DFT results

1. OsHf$_{15}$O$_{32}$ (P1): r²SCAN volumetric mass density 10.20 g/cm3, energy relative to the most stable decomposition products 38 meV atom⁻¹, cohesion energy 7.64 eV atom⁻¹
2. OsNiW$_{2}$B$_{2}$ (Pmn2$_{1}$): r²SCAN ΔE$_{f}$ -0.21 eV atom⁻¹
3. Pa$_{3}$NaP$_{4}$ (R$\bar{3}$m): r²SCAN ΔE$_{f}$ -1.22 eV atom⁻¹
4. Sr$_{6}$C$_{32}$F$_{7}$ (R3): r²SCAN volumetric mass density 2.75 g/cm3, energy relative to the most stable decomposition products 59 meV atom⁻¹, cohesion energy 6.75 eV atom⁻¹, DOS at E$_{F}$ 0.21 per eV per atom
5. Rb3Al11O18 (P-3m1): r²SCAN+rVV10 weighted surface energy of the Wulff shape 0.63 J/m2, Wulff area fraction of the main facet family 70 %, degree of flatness of the equilibrium particle shape 4.8, crystal elongation from the Wulff construction 1, sphericity of the equilibrium crystal shape 0.61, E$_{form}$ (5 nm NP) -3.024 eV atom⁻¹
6. TlCu4Au3O12 (Im-3): r²SCAN B$_{0}$ 193 GPa
7. SiC (P2$_{1}$/c): r²SCAN volumetric mass density 3.15 g/cm3, cohesion energy 6.37 eV atom⁻¹ [measured: SiC (α, P63mc): density = 3.2 g/cm³ (ceramic, sintered); SiC (β, F-43m): cohesive energy = 300 kcal/mol]
8. GaPt$_{2}$Ir$_{2}$K$_{2}$As$_{3}$ (C2): r²SCAN average volume per atom 21.9 A^3/atom